Computed values

When a freestanding (112)-oriented tetragonal Hf0.5Zr0.5O2 (P42/nmc) thin film with a thickness of 8 cation layers (indices based on a 3.6 × 3.6 × 5.2 Å unit cell, layered Hf/Zr ordering, 5 adsorbed H2O per face, 37 Å² surface cell) is calculated with LDA on r2SCAN+rVV10 geometries (remark: not checked against measurements; it may have no barrier to the lower form; some molecules are loosely bound and turn easily; sensitive to the arrangement of H; only metastable), the magnitude of the difference between its faces' vacuum levels is 0.46 eV.